Calculated properties

Crystal  Symmetry  Case  Theory  Remark  Calculated band gap [eV]  observed
wurtzite AlAs  -  -  HSE06@PBE  -  2.4  AlAs (F-43m): band gap = 2.2 eV (0 K)
scheelite SrWO4  I41/a  -4.5% biaxial strain in the (001) plane, other dimensions held  HSE06@PBE  -  6.3  -
Sc2GaN3  Immm  constrained to the Sc2AlN3 lattice  DFT-PBEsol  -  0.7  -
ZnSiO3  R32  +3.6% uniaxial strain along [0001], other dimensions held  DFT (LDA)  -  3.1  -
tetragonal CaWO4  -  biaxially strained by -2% in the (001) plane  HSE06@PBE  -  5.8  -
ordered ZnTe0.25Se0.75  R3m  -  HSEsol  -  1.4  -
ScSbSe2Te  -  2D sheet  DFT (LDA)  -  0.6  -
ordered CuCl0.25I0.75  Cm  2 GPa  HSE03  -  2.1  -
ordered Sc0.5In0.5N  P4/mmm  -  r2SCAN0  -  2.8  -
CuNiF4  Cmmm  -  DFT-r2SCAN  doubtful: so small a gap may close between the k-points  0.1  -
LuAgV4O12  P-1  -1% biaxial strain in the (001) plane  r2SCAN+D3(BJ)  -  1.5  -
ordered ZrI1.5Br1.5  Pm  -  DFT (LDA)  -  0.0  -
InGa3P4  R3m  -  r2SCAN+rVV10  -  1.5  -
TiSn3S8  R-3m  -  HSEsol  -  1.3  -
CoCu2Sn  P4mm  -  DFT-PBEsol  -  0.0  -
ordered SnS0.375Se0.375Te0.25  Pm  +1.5% uniaxial deformation along [100]  rev-vdW-DF2  doubtful: the k-points may have missed a band edge, or a crossing of bands  0.4  -
Na6PbO5  I4mm  -  PBE0@PBE  -  3.2  -
Si2GeSn  Pmm2  -  PBE0  -  1.3  -
ZrHfCN  Cm  biaxially strained by +2% in the (010) plane  DFT-PBEsol  -  0.0  -
LiF  Fm-3m  -  DFT-PBEsol  -  9.1  band gap = 13.6 eV (direct, at zone centre)
TeMoO6  P4mm  -  DFT-r2SCAN  -  1.0  -
O3-NaNiO2  R-3m  at 5 GPa  DFT-PBE  -  0.0  -
Nb2CPb  P63/mmc  -  DFT-r2SCAN  -  0.0  -
YPaO4  I41/amd  +4.5% biaxial strain in the (001) plane, other dimensions held  DFT-PBEsol  -  2.5  -